Calculated properties

| Crystal | Space group | System | Method | Valence band maximum below the vacuum level [eV] |
|---|---|---|---|---|
| ZnBe4Se5 | P21 | (001) surface | r2SCAN+rVV10 | 6.2 |
| (001)-oriented tetragonal Sr2MgO2Cl2 surface | I4/mmm | - | r2SCAN+rVV10 | 5.6 |
| GeAs2O5 | P21 | (001) surface | r2SCAN | 6.4 |
| trigonal antimony sulfoiodide (SbSI) | P-3m1 | (0001) facet | r2SCAN+D4 | 6.2 |
| (111)-oriented orthorhombic Y2BiScS6 surface | Ibca | - | r2SCAN | 5.9 |
| (30-32)-oriented trigonal ScInTeO6 surface | P321 | - | r2SCAN | 6.5 |
| Cs4Zr5O12 | P-3m1 | (0001) surface | r2SCAN+rVV10 | 4.0 |
| rhombohedral thallium hexafluoroantimonate (TlSbF6) | R-3 | (11-20) facet | r2SCAN+rVV10 | 8.9 |